Computed values

a-In-Ga-O (cation ratio In:Ga = 2:1), O atom (bonded to 2 In and 1 Ga; 3.45 Å from the defect) at an O vacancy (charge +2; the missing O was bonded to 3 In; nearest metals In at 1.8 Å, In at 2.1 Å, In at 2.5 Å, In at 3.3 Å and Ga at 3.3 Å) | LAK on r2SCAN geometries (remark: such values missed their lab check; a learned potential made the glass; includes a lasting rearrangement of the glass) | ¹⁷O quadrupole coupling constant (C_Q) 4.44 MHz
a-In-Ga-O (cation ratio In:Ga = 1:5), O atom (bonded to 3 Ga; 2.42 Å from the defect) at an O vacancy holding one H (charge +1; as H on metal; the missing O was bonded to 4 Ga; nearest metals Ga at 1.9 Å, Ga at 2.1 Å, Ga at 2.5 Å, Ga at 2.7 Å and Ga at 3.0 Å) | HSE06 on r2SCAN geometries (remark: such values missed their lab check; a learned potential made the glass; the structure isn't a minimum in HSE06; includes a lasting rearrangement of the glass) | ¹⁷O quadrupole coupling constant (C_Q) 5.34 MHz
a-In-Zn-O (cation ratio In:Zn = 5:1), O atom (bonded to 3 In and 1 Zn; 2.93 Å from the defect) at interstitial H (charge -1; as H on metal; nearest metals In at 1.9 Å, In at 2.0 Å, Zn at 2.7 Å, In at 3.2 Å and In at 3.4 Å) | LAK on r2SCAN geometries (remark: such values missed their lab check; a learned potential made the glass; usually not the lowest form at this charge) | ¹⁷O quadrupole coupling constant (C_Q) 3.41 MHz
amorphous InGaZnO_x (In/Ga/Zn molar ratio 2/1/3), O atom (bonded to 1 In, 1 Ga and 2 Zn; 3.22 Å from the defect) at an O vacancy holding one H (charge -1; as H on metal; the missing O was bonded to 2 In, 1 Ga and 1 Zn; nearest metals In at 2.0 Å, In at 2.2 Å, Zn at 2.5 Å, Ga at 3.0 Å and Zn at 3.1 Å) | HSE06 on r2SCAN geometries (remark: such values missed their lab check; a learned potential made the glass; metals trap two of the electrons, and in HSE06 such forms are almost never as stable as charge +1) | ¹⁷O quadrupole coupling constant (C_Q) -3.34 MHz
amorphous Ga2O3, O atom (bonded to 3 Ga at 1.86 to 1.95 Å), defect-free, quenched sample 8 | LAK on r2SCAN geometries (remark: such values missed their lab check; a learned potential made the glass) | ¹⁷O quadrupole coupling constant (C_Q) 5.76 MHz
a-In-Ga-O (cation ratio In:Ga = 1:2), O atom (bonded to 2 In and 1 Ga; 3.92 Å from the defect) at interstitial H (charge +1; as a hydroxyl; nearest metals Ga at 2.3 Å, Ga at 2.4 Å, In at 2.5 Å, Ga at 3.0 Å and In at 3.0 Å) | LAK on r2SCAN geometries (remark: such values missed their lab check; a learned potential made the glass; the sign means little, as η is near 1) | ¹⁷O quadrupole coupling constant (C_Q) 3.72 MHz
a-Ga-Zn-O (cation ratio Ga:Zn = 1:2), O atom (bonded to 2 Ga; to 2 Ga and 1 Zn without the defect; 2.27 Å from the defect) at an O vacancy (charge +2; the missing O was bonded to 1 Ga and 2 Zn; nearest metals Ga at 1.9 Å, Zn at 2.6 Å, Zn at 3.0 Å, Ga at 3.0 Å and Zn at 3.6 Å) | HSE06 on r2SCAN geometries (remark: such values missed their lab check; a learned potential made the glass) | ¹⁷O quadrupole coupling constant (C_Q) -6.86 MHz
a-In-Ga-O (cation ratio In:Ga = 3:1), O atom (bonded to 3 In and 1 Ga; 3.83 Å from the defect) at interstitial H (charge +1; as a hydroxyl; nearest metals In at 2.7 Å, In at 2.7 Å, In at 2.8 Å, In at 2.9 Å and In at 3.0 Å) | HSE06 on r2SCAN geometries (remark: such values missed their lab check; a learned potential made the glass; includes a lasting rearrangement of the glass; the sign means little, as η is near 1) | ¹⁷O quadrupole coupling constant (C_Q) 2.89 MHz
amorphous InGaZnO_x (In/Ga/Zn molar ratio 5/1/6), O atom (bonded to 1 In and 3 Zn; 3.92 Å from the defect) at interstitial H (charge +1; as a hydroxyl; nearest metals Zn at 2.5 Å, Zn at 2.5 Å, Zn at 2.5 Å, Zn at 2.6 Å and Zn at 2.8 Å) | LAK on r2SCAN geometries (remark: such values missed their lab check; a learned potential made the glass; includes a lasting rearrangement of the glass) | ¹⁷O quadrupole coupling constant (C_Q) 1.38 MHz
amorphous InGaZnO_x (In/Ga/Zn molar ratio 3/1/2), O atom (bonded to 1 In, 1 Ga and 2 Zn; 2.49 Å from the defect) at an O vacancy holding one H (charge -1; as H on metal; the missing O was bonded to 3 In; nearest metals In at 1.9 Å, In at 2.2 Å, In at 2.2 Å, Zn at 3.5 Å and Zn at 3.5 Å) | r²SCAN (remark: such values missed their lab check; a learned potential made the glass; it may ionize in a larger cell; metals trap two of the electrons, and in HSE06 such forms are almost never as stable as charge +1; includes a lasting rearrangement of the glass) | ¹⁷O quadrupole coupling constant (C_Q) 4.31 MHz | electric field gradient asymmetry parameter 0.80
a-In-Zn-O (cation ratio In:Zn = 2:1), O atom (bonded to 4 In at 2.10 to 2.61 Å), melt-quench model no. 8, without defects | r2SCAN with semicore states (remark: such values missed their lab check; a learned potential made the glass) | ¹⁷O quadrupole coupling constant (C_Q) -1.84 MHz
amorphous InGaZnO_x (In/Ga/Zn molar ratio 3/2/1), O atom (bonded to 3 In and 1 Ga; 2.49 Å from the defect) at an O vacancy (charge 0; the missing O was bonded to 2 In, 1 Ga and 1 Zn; nearest metals In at 1.7 Å, Ga at 1.8 Å, Zn at 2.2 Å, In at 2.4 Å and In at 3.4 Å) | LAK on r2SCAN geometries (remark: such values missed their lab check; a learned potential made the glass) | ¹⁷O quadrupole coupling constant (C_Q) 2.61 MHz
amorphous InGaZnO_x (In/Ga/Zn molar ratio 1/2/1), O atom (bonded to 2 In and 2 Zn; 2.79 Å from the defect) at an O vacancy holding one H (charge +1; as H on metal; the missing O was bonded to 1 In and 2 Ga; nearest metals Ga at 1.8 Å, In at 2.3 Å, Zn at 2.8 Å, Zn at 2.8 Å and Zn at 3.1 Å) | LAK on r2SCAN geometries (remark: such values missed their lab check; a learned potential made the glass; the sign means little, as η is near 1) | ¹⁷O quadrupole coupling constant (C_Q) -1.88 MHz
amorphous In-Ga-Zn oxide (In:Ga:Zn = 3:1:1), O atom (bonded to 1 In, 1 Ga and 1 Zn at 1.81 to 2.08 Å), defect-free, quenched sample 6 | r2SCAN with semicore states (remark: such values missed their lab check; a learned potential made the glass) | ¹⁷O quadrupole coupling constant (C_Q) 4.56 MHz
a-In-Zn-O (cation ratio In:Zn = 1:2), O atom (bonded to 1 In and 3 Zn; 3.26 Å from the defect) at an O vacancy (charge 0; the missing O was bonded to 4 Zn; nearest metals Zn at 1.4 Å, Zn at 1.6 Å, Zn at 1.7 Å, Zn at 2.3 Å and Zn at 3.1 Å) | HSE06 on r2SCAN geometries (remark: such values missed their lab check; a learned potential made the glass) | ¹⁷O quadrupole coupling constant (C_Q) 3.28 MHz
amorphous InGaZnO_x (In/Ga/Zn molar ratio 2/3/1), O atom (bonded to 1 In and 2 Zn at 1.86 to 2.06 Å), melt-quench model no. 3, without defects | r2SCAN with semicore states (remark: such values missed their lab check; a learned potential made the glass) | ¹⁷O quadrupole coupling constant (C_Q) 4.61 MHz